Computed values

1. Sr2MgTeO6 (C2/m), neutral O vacancy: r2SCANh total magnetic moment difference (cell with one vacancy minus perfect cell) 0.00 μB
2. LuLaO2 (R-3m), neutral O vacancy (VO): DFT-r2SCAN total magnetic moment difference (cell with one vacancy minus perfect cell) 0.00 μB
3. Ru2MgO6 (P42/mnm), neutral O vacancy (VO): DFT-r2SCAN total magnetic moment difference (cell with one vacancy minus perfect cell) 2 μB
4. Ca4NaB3N6 (Im-3m), neutral N vacancy (VN): DFT-r2SCAN (remark: unsure) total magnetic moment difference (cell with one vacancy minus perfect cell) 0.00 μB
5. W2AlNaO8 (P2/c), neutral Al vacancy (VAl): r2SCAN+U total magnetic moment difference (cell with one vacancy minus perfect cell) 1 μB
6. ZrSi2O6 (C2/c), neutral Zr vacancy: DFT-r2SCAN total magnetic moment difference (cell with one vacancy minus perfect cell) 0.00 μB
7. Pt4Ni5 (I4/mmm), neutral Ni vacancy (VNi): DFT-r2SCAN total magnetic moment difference (cell with one vacancy minus perfect cell) -1.05 μB
8. In4Sc2O9 (P-3c1), neutral O vacancy (VO): r2SCAN+rVV10 total magnetic moment difference (cell with one vacancy minus perfect cell) 0.00 μB
9. In2AgAsSe2 (I-4m2), neutral In vacancy (VIn): DFT-r2SCAN total magnetic moment difference (cell with one vacancy minus perfect cell) 0.00 μB
10. PtGeS (Pca21), neutral S vacancy: DFT-r2SCAN total magnetic moment difference (cell with one vacancy minus perfect cell) 0.00 μB
11. In3Cd2Ag3Se8 (P-4), neutral Se vacancy (VSe): r2SCAN+rVV10 total magnetic moment difference (cell with one vacancy minus perfect cell) 0.00 μB
12. Hg2AgBSe4 (I-4), neutral Se vacancy (VSe): DFT-r2SCAN total magnetic moment difference (cell with one vacancy minus perfect cell) 0.00 μB
13. Cd2HgS3 (Cc), neutral S vacancy (VS): DFT-HSE06 total magnetic moment difference (cell with one vacancy minus perfect cell) 0.00 μB
14. rock salt HfN, neutral Hf vacancy (VHf): DFT-r2SCAN total magnetic moment difference (cell with one vacancy minus perfect cell) 0.00 μB
15. Mo2ZnO4 (Fd-3m), neutral Mo vacancy (VMo): r2SCAN+U total magnetic moment difference (cell with one vacancy minus perfect cell) 2 μB
16. Pa2Pr2O7 (Fd-3m), neutral O vacancy (VO): DFT-r2SCAN (remark: 4f moments left out) total magnetic moment difference (cell with one vacancy minus perfect cell) 0.00 μB
17. RuO2 (P42/mnm), neutral O vacancy (VO): DFT-r2SCAN total magnetic moment difference (cell with one vacancy minus perfect cell) 0.77 μB
18. thortveitite-type Cd2As2O7, neutral O vacancy (VO): DFT-r2SCAN total magnetic moment difference (cell with one vacancy minus perfect cell) 0.00 μB
19. In3ScS6 (Pm), neutral Sc vacancy (VSc): r2SCAN+rVV10 total magnetic moment difference (cell with one vacancy minus perfect cell) 0.00 μB
20. In2MgCu2S5 (C2221), neutral S vacancy (VS): r2SCAN+rVV10 total magnetic moment difference (cell with one vacancy minus perfect cell) 0.00 μB
21. Ga3PtCa4 (Amm2), neutral Ca vacancy (VCa): DFT-r2SCAN total magnetic moment difference (cell with one vacancy minus perfect cell) 0.00 μB
22. Heusler SnPd2Sc (Fm-3m), neutral Sn vacancy (VSn): DFT-r2SCAN total magnetic moment difference (cell with one vacancy minus perfect cell) 0.00 μB
23. ZnCuAgGeTe4 (I-4), neutral Zn vacancy (VZn): r2SCAN+rVV10 total magnetic moment difference (cell with one vacancy minus perfect cell) 0.00 μB
24. Bi4Sb2S9 (C2/c), neutral S vacancy (VS): r2SCAN+rVV10 total magnetic moment difference (cell with one vacancy minus perfect cell) 0.00 μB